First-principles data

Within GGA-PBEsol, FrCoF6 (francium cobalt fluoride) (R-3) is found to have a formation enthalpy of -1.88 eV atom⁻¹.